First-principles data

- HfZrO4 (Pc), F on O's site next to Y on Zr's site, an ordered alloy, in its lowest form at each charge: DD-r2SCAN (remark: not checked against measurements) lowest principal elastic dipole moment at charge -2 and E_F = E_v (positive sign: defect expands the lattice) 6.5 eV, intermediate principal component of the defect elastic dipole in charge state -2, Fermi energy at the valence-band maximum, positive for a defect that expands the host 14.8 eV, largest principal value of the elastic dipole tensor in charge state -2 with the Fermi level at the VBM (positive for lattice expansion) 22.9 eV
- ZnTe, pair made of a hydrogen interstitial and chlorine incorporated on the tellurium sublattice, most stable geometry for each charge state: DFT (r2SCAN) (remark: the pair may not be bound; not checked against measurements) lowest principal elastic dipole moment at charge +2 and E_F = E_v (positive sign: defect expands the lattice) 7.2 eV, intermediate principal component of the defect elastic dipole in charge state +2, Fermi energy at the valence-band maximum, positive for a defect that expands the host 8.4 eV, largest principal value of the elastic dipole tensor in charge state +2 with the Fermi level at the VBM (positive for lattice expansion) 9.2 eV